Calculated properties

nickel monoaluminide (NiAl) [Pm-3m], S in an interstitial position (S_{i}), most favorable position, S surrounded by 4 Ni and 2 Al atoms
functional: r2SCAN
shortest S-Ni distance: 2.03 Å
shortest S-Al distance: 2.11 Å
distance of S from the nearest ideal Ni site: 1.49 Å